First-principles data

| compound | method | TDDFT reflectance at 58.4 nm [%] | TDDFT reflectance at 30.4 nm [%] | absorption length at 58.4 nm (TDDFT) [nm] | absorption length at 30.4 nm (TDDFT) [nm] |
|---|---|---|---|---|---|
| zinc-blende carborundum | LDA | 37.5 | 0.69 | 11.8 | 53.9 |